{"compound": "Mn6Co5Ge", "space_group": "Cmmm, #65", "method": "GGA-PBEsol", "theoretical energy gap [eV]": 0.00}
{"compound": "Zr2Pt2AlBi", "space_group": "I-42d, #122", "method": "PET-OMat-S+D3(BJ) (machine-learned potential)", "lowest q = 0 optical phonon frequency ν_opt (minus sign if imaginary) [1/cm]": 85.82}
{"compound": "ScInGa2O6", "space_group": "Imm2, #44", "method": "HSE", "excess enthalpy over a mechanical mixture of P63/mmc InGaO3 and P63/mmc ScGaO3 [meV/atom]": 14.03}
{"compound": "LaPt2SnP", "space_group": "P4/nmm, #129", "system": "(110)-oriented surface, 4.5 Å thin film", "method": "HISS", "theoretical energy gap [eV]": 0.00}